| crystal | symmetry | method | result |
|---|---|---|---|
| 3R-MoSe2 | R3m | r²SCAN+rVV10 | volume 20.6 A^3/atom |
| TiIrPtNi | Pmmm, #47 | LDA | volume 13.2 A^3/atom |
| YTiB4 | Pmmm, #47 | PBEsol | volume 10.1 A^3/atom |
| Ge5S4Te | C2/m, #12 | PET-OMAD-S (machine-learned potential) | minimum optical phonon frequency ω_min at the Γ point (imaginary modes negative) -92.65 cm⁻¹ |